We ran HSE06 hybrid DFT on orthorhombic Cs2Pb2Cl3IBr2 [Pmm2] (remark: doubtful: it includes the strain energy of another functional's geometry) and found that its ΔE_mix vs. Pmmm Cs2Pb2Cl3Br3 and Pmmm Cs2Pb2Cl3I3 is 9.110 meV/atom.